With a calculation of effective masses (r2SCAN on HSE06's structure, without spin-orbit coupling), we obtain for Sr₂BiTaO₆ (space group P1̄) a r²SCAN mean hole effective mass m_h* of 0.97 m_0, an electron DOS mass of 0.72 m_0, a minimum directional electron effective mass of 0.57 m_0, a heaviest principal electron mass of 1.10 m_0, an energy separation to the next conduction band at the CBM of 0.32 eV and a valence-band DOS effective mass of 1.23 m_0.